[r2SCAN+rVV10] Ge1 Ru1 Sr1 (P4/nmm, tetragonal): D_calc = 6.36 g cm⁻³, E_compound − E_competing phases = 2 meV/atom, cohesive energy Ec = 4.75 eV per atom, Fermi-level density of states = 0.24 per eV per atom
[r2SCAN+rVV10] Au1 F7 Zn1 (Pmma, orthorhombic): D_calc = 5.23 g cm⁻³, E_compound − E_competing phases = 27 meV/atom, cohesive energy Ec = 2.80 eV per atom
[r²SCAN] Ba4 Bi2 Se1 (I4̄2d, tetragonal): D_calc = 6.04 g cm⁻³, E_compound − E_competing phases = 6 meV/atom, cohesive energy Ec = 3.69 eV per atom
[r2SCAN+rVV10] ordered Ca₂Ge₀.₅Si₀.₅ (Pmc2₁, orthorhombic): D_calc = 2.64 g cm⁻³, E_compound − E_competing phases = 0 meV/atom, cohesive energy Ec = 3.60 eV per atom
[r2SCAN+rVV10] As10 Gd1 P1 Sb12 Te36 (Cm, monoclinic): D_calc = 6.14 g cm⁻³, E_compound − E_competing phases = 33 meV/atom, cohesive energy Ec = 2.81 eV per atom
[r²SCAN] Hg4Ti2Te3S (P-3m1): D_calc = 7.72 g cm⁻³, cohesive energy Ec = 2.66 eV per atom, Fermi-level density of states = 0.27 per eV per atom
[r2SCAN+U] Al1 La3 Mg1 O7 (P6₃, hexagonal): D_calc = 5.76 g cm⁻³, E_compound − E_competing phases = 74 meV/atom
[r²SCAN] MgSc8(SH)6Se2S8 (C2): D_calc = 2.63 g cm⁻³, E_compound − E_competing phases = 48 meV/atom, cohesive energy Ec = 4.54 eV per atom